Compound, Case, Method, Remark, Result
otherwise clean GaAs(110) surface, "reaction C2H5* + H* → C2H6(g) (recombinative desorption) at two top atoms that face each other across a trough (Ga-C2H5 and As-H), slab model with a 1.35 nm² lateral cell", transition-state theory on r²SCAN+rVV10, this method missed its lab check on barriers, log10 of the rate constant in s⁻¹ at 400 °C 5.3; log10 of the rate constant in s⁻¹ at 550 °C 6.7; log10 of the rate constant in s⁻¹ at 700 °C 7.6
otherwise H-terminated Si(001)-(2×1), "reaction AsHC(CH3)3* → AsH2* + CH2C(CH3)2(g) (β-hydride elimination; the group's β H atom goes to the As atom that bore the alkyl) at the two atoms of one dimer (Si-AsHC(CH3)3 and Si-H), slab model with a 2.36 nm² lateral cell", transition-state theory on HSE06-D3(BJ)//r²SCAN+rVV10, not checked against measurements; a lower path may exist; a spin crossing wasn't calculated; a structure isn't fully relaxed; the saddle may be that of another motion, log10 of the rate constant in s⁻¹ at 400 °C 2.0; log10 of the rate constant in s⁻¹ at 600 °C 5.8; log10 of the rate constant in s⁻¹ at 800 °C 8.1; log10 of the rate constant in s⁻¹ at 1000 °C 9.7
unfunctionalized a-InGaZnO4, "reaction TiCl4 → TiCl3* + Cl* (dissociative adsorption), simulation box cross-sectional area: 1.16 nm2", transition-state theory on rev-vdW-DF2//r²SCAN+rVV10, r2SCAN+rVV10 missed its lab check on barriers; a lower path may exist; one patch of a glass that a learned potential made, log10 of the first-order rate constant in s⁻¹ for barrier crossing from the adsorbed state at 100 °C 7.7; log10 of the first-order rate constant in s⁻¹ for barrier crossing from the adsorbed state at 200 °C 8.7; log10 of the first-order rate constant in s⁻¹ for barrier crossing from the adsorbed state at 300 °C 9.4; log10 of the first-order rate constant in s⁻¹ for barrier crossing from the adsorbed state at 400 °C 9.8
Ta(110) with 0.8×10¹⁴ F/cm² on its terrace, "etch step *TaF + *F → TaF2(g) (the Ta is an adatom, and takes F from the terrace), periodic surface cell, 1.23 nm² in area", transition-state theory on rev-vdW-DF2//r²SCAN+rVV10, not checked against measurements; a higher saddle may lie on the way; its electronic state is in doubt; the products lie above the transition state, log10 of the rate constant for crossing the barrier (in s⁻¹) at 25 °C 2.7; log10 of the rate constant for crossing the barrier (in s⁻¹) at 250 °C 6.8; log10 of the rate constant for crossing the barrier (in s⁻¹) at 600 °C 8.9
amorphous SiO2 with 4.1 OH per nm², "reaction (O)2GaMe* + H2O → (O)2Ga(OH)* + CH4 (co-reactant's ligand exchange; following O-H* + GaMe3 → O-GaMe2* + CH4 and then O-H* + O-GaMe2* → (O)2GaMe* + CH4; the grafted Ga is bonded to two O of the surface), 1.45 nm² cell", transition-state theory on HSE06-D3(BJ)//r²SCAN+rVV10 with a CCSD(T) cluster correction, r2SCAN+rVV10 missed its lab check on barriers; one patch of a glass that a learned potential made, log10 of the first-order rate constant in s⁻¹ for barrier crossing from the adsorbed state at 400 °C -0.2
otherwise clean GaAs(110) surface, "reaction CH3* + H* → CH4(g) (recombinative desorption) at two bonded surface atoms (Ga-CH3 and Sb-H), slab model with a 1.35 nm² lateral cell", transition-state theory on ωB97M-V//r²SCAN+rVV10, r2SCAN+rVV10 missed its lab check on barriers, log10 of the rate constant in s⁻¹ at 400 °C 1.8; log10 of the rate constant in s⁻¹ at 550 °C 3.8; log10 of the rate constant in s⁻¹ at 700 °C 5.2
otherwise clean InP(111)A-2×2, "reaction C2H5* + H* → C2H6(g) (recombinative desorption) at two bonded surface atoms (In-C2H5 and P-H), slab model with a 1.80 nm² lateral cell", transition-state theory on ωB97M-V//r²SCAN+rVV10, r2SCAN+rVV10 missed its lab check on barriers; a higher saddle may lie on the way, log10 of the rate constant in s⁻¹ at 400 °C -0.7; log10 of the rate constant in s⁻¹ at 550 °C 1.8; log10 of the rate constant in s⁻¹ at 700 °C 3.6
"Al2O3 (amorphous, clean surface)", "etch step *OH + *OH → *O + H2O(g) (H2O forming from OH and a neighbouring OH; once the site has reacted with 2 HCl), pre-reaction O–H 0.97 Å, O–Al 1.85/1.88/2.40 Å at the reacting O, 0.97 Å bond cleaved, 1.11 nm² in-plane cell", transition-state theory on rev-vdW-DF2//r²SCAN+rVV10, not checked against measurements; one patch of a glass that a learned potential made; the initial surface may have a lower form; the products lie above the transition state, log10(k/s⁻¹) for barrier crossing at 25 °C -10.9; log10(k/s⁻¹) for barrier crossing at 250 °C -0.5; log10(k/s⁻¹) for barrier crossing at 600 °C 5.0
otherwise clean AlN(10-10) surface, "reaction NH2* + H* → NH* + H2(g) (elimination from an adsorbed fragment; the group's H leaves with the other site's H) at two bonded surface atoms (Al-NH2 and N-H), slab model with a 1.23 nm² lateral cell", transition-state theory on RPBE//r²SCAN+rVV10, not checked against measurements; a structure isn't fully relaxed; the surface rearranged as it relaxed, "base-10 logarithm of the rate constant (s⁻¹) at 1100 °C, with the start of the path as the reference state -4.8; base-10 logarithm of the rate constant (s⁻¹) at 1350 °C, with the start of the path as the reference state -1.9; base-10 logarithm of the rate constant (s⁻¹) at 1600 °C, with the start of the path as the reference state 0.3"
β-phase Si3N4(0001) at coverages of 6.0 NH2 nm⁻² and 6.0 NH nm⁻², "reaction Al-N-H* + TaCl5 → Al-N-TaCl4* + HCl (next cycle's ligand exchange; following N-H* + AlMe3 → N-AlMe2* + CH4 and then N-AlMe2* + NH3 → N-AlMe(NH2)* + CH4 and then N-AlMe(NH2)* + NH3 → N-Al(NH2)2* + CH4; the grafted Al is bonded to one N and two NH2 of the surface), simulation box cross-sectional area: 1.50 nm2", transition-state theory on HSE06-D3(BJ)//r²SCAN+rVV10, r2SCAN+rVV10 missed its lab check on barriers; a higher saddle may lie on the way; other bonds change too; the products lie above the transition state, log10 of the first-order rate constant in s⁻¹ for barrier crossing from the adsorbed state at 100 °C 3.0; log10 of the first-order rate constant in s⁻¹ for barrier crossing from the adsorbed state at 200 °C 5.3; log10 of the first-order rate constant in s⁻¹ for barrier crossing from the adsorbed state at 300 °C 6.8; log10 of the first-order rate constant in s⁻¹ for barrier crossing from the adsorbed state at 400 °C 7.8
Ge(111) surface with each topmost Ge atom bonded to one H atom, "etch step (*Ge)SiH3 + HF(g) + H2O(g) → *GeH + H2O(g) + SiH3F(g) (HF breaking the last Si-Ge back bond, with H2O as the proton's relay), simulation box with 1.25 nm² in-plane area", transition-state theory on HSE06-D3(BJ)//r²SCAN+rVV10 with a ωB97M-V cluster correction, r2SCAN+rVV10 missed its lab check on barriers, base-10 logarithm of the first-order rate constant in s⁻¹ for reaction of the adsorbed reactant at 25 °C -8.2; base-10 logarithm of the first-order rate constant in s⁻¹ for reaction of the adsorbed reactant at 250 °C -0.5; base-10 logarithm of the first-order rate constant in s⁻¹ for reaction of the adsorbed reactant at 600 °C 3.5
bare Cu(100), "reaction NH3 → NH2* + H* (dissociative adsorption), 1.01 nm² cell", transition-state theory on r²SCAN+rVV10, this method missed its lab check on barriers, "log₁₀ of the first-order rate constant for reaction from the adsorbed state, in s⁻¹, at 400 °C 3.0"
"hydroxylated monoclinic HfO2(-111), with 2.3 terminal OH and 2.3 bridging OH per nm²", "reaction O-H* + CoCp2 → O-Co(C5H5)* + CpH (first ligand exchange), 1.31 nm² cell", transition-state theory on rev-vdW-DF2//r²SCAN+rVV10, r2SCAN+rVV10 missed its lab check on barriers; a higher saddle may lie on the way; a spin crossing wasn't calculated; the barrier may be largely the molecule's release from another site, "log₁₀ of the first-order rate constant for reaction from the adsorbed state, in s⁻¹, at 100 °C -1.6; log₁₀ of the first-order rate constant for reaction from the adsorbed state, in s⁻¹, at 200 °C 1.6; log₁₀ of the first-order rate constant for reaction from the adsorbed state, in s⁻¹, at 300 °C 3.7; log₁₀ of the first-order rate constant for reaction from the adsorbed state, in s⁻¹, at 400 °C 5.2"
bixbyite-structure In2O3(111) surface hydroxylated with 3.4 bridge-bonded OH per nm², "reaction O-GaEt2* + H2O → O-GaEt(OH)* + C2H6 (co-reactant's ligand exchange; following O-H* + GaEt3 → O-GaEt2* + C2H6; the grafted Ga is bonded to one O and one OH of the surface), slab model with a 1.78 nm² lateral cell", transition-state theory on ωB97M-V//r²SCAN+rVV10, r2SCAN+rVV10 missed its lab check on barriers; a higher saddle may lie on the way; the barrier may be largely the molecule's release from another site, "log₁₀ of the first-order rate constant for reaction from the adsorbed state, in s⁻¹, at 400 °C 2.9"
otherwise H-covered Ge(111), "reaction CH3* + H* → CH4(g) (recombinative desorption) at two neighbouring top atoms (Ge-CH3 and Sn-H), 1.25 nm² cell", transition-state theory on rev-vdW-DF2//r²SCAN+rVV10, r2SCAN+rVV10 missed its lab check on barriers, log10 of the rate constant in s⁻¹ at 300 °C -3.7; log10 of the rate constant in s⁻¹ at 400 °C -1.1; log10 of the rate constant in s⁻¹ at 500 °C 0.7
AlAs(110) clean surface, "reaction Mg (adatom) + Al (top layer) → Mg (top layer) + Al (adatom) (an adatom's exchange into the top layer), slab model with a 1.36 nm² lateral cell", transition-state theory on RPBE//r²SCAN+rVV10, not checked against measurements, log10 of the rate constant in s⁻¹ at 400 °C 3.3; log10 of the rate constant in s⁻¹ at 550 °C 5.1; log10 of the rate constant in s⁻¹ at 700 °C 6.4